DFT results

Crystal  Space group  Case  Method  Remark  net spin within the atom's Voronoi cell [electrons]
alpha-quartz silica  P3221, No. 154  As on the Si site next to B on the Si site, charge +1, spin 1/2, about C1 symmetry, nucleus: Si with 4 O at 1.59 to 1.70 Å, 1.7 Å from the atom with the most spin  r2SCAN on HSE06 geometries  HSE06, which gave the structure, may spread the hole too far  -0.006